Fe3NiI4Br4, ultrathin sheet by MACE-MPA-0 (machine-learned potential) (remark: doubtful: the cell and its end members may not have kept one structure) -> mixing energy relative to isostructural NiIBr and FeIBr sheets -0.506 meV/atom